Simulation summary

DFT (r2SCAN) gives Ru₂GeP (P2₁/c) an elastic constant (C46) of -0.2 GPa. DFT (r2SCAN) gives NiPd₄Cu₃ (P4/mmm) an elastic constant (C11) of 288 GPa, an elastic constant (C12) of 69.4 GPa, an elastic constant (C13) of 161 GPa, an elastic constant (C33) of 199 GPa, an elastic constant (C44) of 97.4 GPa and an elastic constant (C66) of 14.8 GPa. DFT (r2SCAN) gives CaCrFeP₂ (I4̄m2) an elastic constant (C11) of 178 GPa, an elastic constant (C12) of 15.6 GPa, an elastic constant (C13) of 33.3 GPa, an elastic constant (C33) of 64.2 GPa, an elastic constant (C44) of 41.8 GPa and an elastic constant (C66) of 55.6 GPa. r2SCAN+rVV10 predicts that PtSe₂ (Pbca) has an elastic constant (C11) of 158 GPa, an elastic constant (C12) of 20.3 GPa, an elastic constant (C13) of 26.3 GPa, an elastic constant (C22) of 212 GPa, an elastic constant (C23) of 18.5 GPa and an elastic constant (C33) of 31.4 GPa. DFT (r2SCAN) predicts that Pm2O3 (C2/m) has an elastic constant (C44) of 33.7 GPa, an elastic constant (C55) of 63.5 GPa, an elastic constant (C66) of 84.6 GPa, an elastic constant (C15) of 20.1 GPa, an elastic constant (C25) of 18.6 GPa and an elastic constant (C35) of -2.2 GPa. DFT (r2SCAN) predicts that Pt₂TiIn (Pmmn) has an elastic constant (C44) of 37.2 GPa, an elastic constant (C55) of 30.3 GPa and an elastic constant (C66) of 51.5 GPa. DFT (r2SCAN) predicts that Sc₂NiGe (P2₁/m) has an elastic constant (C44) of 75.1 GPa, an elastic constant (C55) of 48.1 GPa, an elastic constant (C66) of 84.2 GPa, an elastic constant (C15) of 11.7 GPa, an elastic constant (C25) of -0.6 GPa and an elastic constant (C35) of -7.0 GPa. DFT (r2SCAN) gives Ca2Ir2Pt (Immm) an elastic constant (C11) of 249 GPa, an elastic constant (C12) of 133 GPa, an elastic constant (C13) of 34.7 GPa, an elastic constant (C22) of 314 GPa, an elastic constant (C23) of 58.2 GPa and an elastic constant (C33) of 152 GPa.